Computed values

Crystal & Symmetry & Method & Volume-normalised absorption cross-section of a small spherical particle in water over 400–700 nm [μm²/μm³] & Volume-normalised absorption cross-section of a small spherical particle in water over 700–1350 nm [μm²/μm³] \\
\hline
Al1 Ga8 & P-1, #2 & r2SCAN meta-GGA & 3.7 & 1.2 \\
Ge1 Sc6 Zn5 & Cmmm, #65 & r2SCAN meta-GGA & 16 & 4.2 \\
SrCaSi & P-62m & r2SCAN meta-GGA & 17 & 1.9 \\
Al8 La3 Sr1 & R3m, #160 & r2SCAN meta-GGA & 14 & 4.1 \\
B2 Ir1 La2 N2 Ru1 & P-4m2, #115 & r2SCAN meta-GGA & 21 & 7.0 \\
Ti1 W5 & Cmmm, #65 & r2SCAN meta-GGA & 12 & 4.2 \\
Au1 Ca1 Ga1 & P-6m2, #187 & r2SCAN meta-GGA & 27 & 5.0 \\
Hf2MoRu & P4/mmm & r2SCAN meta-GGA & 15 & 6.0 \\
Al6 Ca1 Cu4 & P-6m2, #187 & r2SCAN meta-GGA & 11 & 3.7 \\
SrZn2Si2 & P21/m & r2SCAN meta-GGA & 8.9 & 4.9 \\
As1 Ir1 O1 Y1 & P4/nmm, #129 & r2SCAN meta-GGA & 11 & 7.7 \\
Pd1 Ta2 & P4/nmm, #129 & r2SCAN meta-GGA & 11 & 4.6 \\
Ca2 Ga1 Zn1 & P4/mmm, #123 & r2SCAN meta-GGA & 28 & 5.6 \\
Ba1 Ge1 Pd2 Se4 & I-42m, #121 & r²SCAN+rVV10 & 16 & 7.3 \\
B3 C4 Tm4 & P-1, #2 & r2SCAN meta-GGA & 14 & 13 \\
Ir2 Ni5 W2 & P-1, #2 & r2SCAN meta-GGA & 8.7 & 3.4 \\
FeNiPd & I4mm & r2SCAN meta-GGA & 15 & 3.7 \\
Ag1 Al2 La1 & Cmcm, #63 & r2SCAN meta-GGA & 20 & 7.2 \\
Ir5 Mg1 Ta4 & P4/mmm, #123 & r2SCAN meta-GGA & 10 & 7.4 \\
Mo3 Sn1 V4 & P4/mmm, #123 & r2SCAN meta-GGA & 9.3 & 3.0 \\
La2 Mg4 Pt1 Ru1 & Amm2, #38 & r2SCAN meta-GGA & 20 & 6.3 \\
La5Cu2Ga3Al15 & I4mm & r2SCAN meta-GGA & 12 & 4.2 \\
Au4 Ba2 Ge3 Sb1 & P-4m2, #115 & r2SCAN meta-GGA & 19 & 7.5 \\
Mg1 Pd4 Sb1 & C2/m, #12 & r2SCAN meta-GGA & 23 & 5.3 \\